Simulation summary

With PET-MAD-S 1.6 (machine-learned potential), we obtain for B1 ScAs a highest Γ-point phonon frequency of the simulation cell of 222.7 cm-1. Calculations on Hf2TiVO8 (Cm) with PET-OMat-S+D3(BJ) (machine-learned potential) yield a highest Γ-point phonon frequency of the simulation cell of 863.7 cm-1 and an energy of mixing ΔE_mix (reference states: Ti3VO8 and Hf3VO8, both in space group Cm) of 21.47 meV per atom. With SevenNet-0 (machine-learned potential), we obtain for HfSnSi2O8 (Fmm2) a highest Γ-point phonon frequency of the simulation cell of 1081 cm-1. With SevenNet-l3i5 (machine-learned potential), we obtain for Ni2Pt4Ge3 (Amm2) a highest Γ-point phonon frequency of the simulation cell of 256.2 cm-1. With PET-OMAD-S (machine-learned potential), we obtain for Al3GaAs4 (P-43m) a highest Γ-point phonon frequency of the simulation cell of 362.4 cm-1 and an energy of mixing ΔE_mix (reference states: GaAs and AlAs, both in space group F-43m) of 3.034 meV per atom. Calculations on a sheet of SbI3 with PET-OMat-S (machine-learned potential) yield a highest Γ-point phonon frequency of the simulation cell of 167.5 cm-1. With DFT-PBE, we obtain for NaLiMg2V2O8 (Amm2) a highest Γ-point phonon frequency of the simulation cell of 921.8 cm-1 and an energy of mixing ΔE_mix (reference states: LiMgVO4 and NaMgVO4, both in space group Cmcm) of 15.68 meV per atom. Calculations on Mg3ZnSe4 (Cmmm) with DFT-PBEsol yield a highest Γ-point phonon frequency of the simulation cell of 318.0 cm-1. With PET-MAD-S 1.6 (machine-learned potential), we obtain for a sheet of Bi3SbS6 a highest Γ-point phonon frequency of the simulation cell of 313.2 cm-1 and a mixing energy relative to isostructural Sb2S3 and Bi2S3 sheets of 11.81 meV per atom. With DFT-PBE, we obtain for NiCuAg (Cmcm) a highest Γ-point phonon frequency of the simulation cell of 235.0 cm-1. With DFT (r2SCAN), we obtain for SnPbS2 (P4/mmm) a highest Γ-point phonon frequency of the simulation cell of 128.8 cm-1. Calculations on BaSr3In2Ta2O12 (I4mm) with MACE-MPA-0 (machine-learned potential) yield a highest Γ-point phonon frequency of the simulation cell of 805.9 cm-1.